We ran DFT (PBE) on PbFe2ZrO6 in R3 (+1% uniaxial strain along [0001]) and found that its largest atomic spin magnetic moment is 3.746 Bohr magnetons, its strain energy per atom is 0.410 meV per atom and its uniaxial stress (tension positive) is 1.305 GPa. We ran DFT (PBE) on V3Co3AsP in C2 and found that its largest atomic spin magnetic moment is 0.240 Bohr magnetons. When FeTe (P4/nmm) is measured, the ordered moment is 2 μB (for Fe). When iron(II) telluride in P6₃/mmc is calculated with HSE06 hybrid DFT (remark: not the ground state), the largest atomic spin magnetic moment is 3.329 Bohr magnetons. When V4Mn2Fe3O18 in P-1 is calculated with PBE+U, the largest atomic spin magnetic moment is 4.290 Bohr magnetons. We ran r2SCAN meta-GGA on SrVMn₂O₇ in Pmmn and found that its largest atomic spin magnetic moment is 2.650 Bohr magnetons. When Ni₃Nb₂O₈ in C2/c is calculated with PBE+U, the largest atomic spin magnetic moment is 1.790 Bohr magnetons. When Zn₂Fe₃NiO₈ in R3̄m is calculated with PBE+U, the largest atomic spin magnetic moment is 4.270 Bohr magnetons. When HfV₄S₅Se₅ in P3m1 is calculated with PBE+D3(BJ), the largest atomic spin magnetic moment is 0.983 Bohr magnetons.